Task: estimate the r2SCAN result for a neutral gallium antisite on the magnesium site in inverse spinel MgGa₂O₄ in Imma, no. 74 (28-atom simulation cell).
Answer: average outward breathing displacement of the defect's nearest neighbours -0.055 angstrom and largest displacement of a host atom 0.063 angstrom

Q: What does PBE give for a neutral antimony antisite on the magnesium site in trigonal SrMg₂Sb₂ in P3̄m1, no. 164 (30-atom simulation cell)?
A: The average outward breathing displacement of the defect's nearest neighbours is 0.185 angstrom and the largest displacement of a host atom is 0.206 angstrom.

Task: estimate the PBEsol result for a neutral nitrogen vacancy (next to 3 Al and 3 Sc) in monoclinic ordered Sc₀.₆Al₀.₄N in C2/m, no. 12 (30-atom simulation cell).
Answer: average outward breathing displacement of the defect's nearest neighbours 0.074 angstrom and largest displacement of a host atom 0.094 angstrom

Task: estimate the PBE result for a neutral Pd vacancy (6-fold site) in LaPd5 in P6/mmm (36-atom cell).
Answer: average outward breathing displacement of the defect's nearest neighbours -0.078 angstrom and largest displacement of a host atom 0.162 angstrom

Q: What does PBE+D3(BJ) give for a neutral selenium vacancy in monoclinic HfSnS₂Se₂ in P2/m, no. 10 (24-atom supercell at +0.5% (100) epitaxial strain)?
A: The average outward breathing displacement of the defect's nearest neighbours is 0.156 angstrom and the largest displacement of a host atom is 0.401 angstrom.

Task: estimate the PBEsol result for a neutral oxygen vacancy in otavite (CdCO₃) (30-atom simulation cell).
Answer: average outward breathing displacement of the defect's nearest neighbours -0.174 angstrom and largest displacement of a host atom 0.566 angstrom

Task: estimate the PBEsol result for a neutral ruthenium antisite on the silicon site in tetragonal Ru₂HgSi in P4/mmm, no. 123 (32-atom simulation cell).
Answer: average outward breathing displacement of the defect's nearest neighbours 0.088 angstrom and largest displacement of a host atom 0.089 angstrom

Task: estimate the PBEsol result for a neutral tin antisite on the sulfur site (next to 6 Pb) in trigonal Pb₂SnS₃ in P3̄m1, no. 164 (24-atom simulation cell).
Answer: average outward breathing displacement of the defect's nearest neighbours 0.035 angstrom and largest displacement of a host atom 0.111 angstrom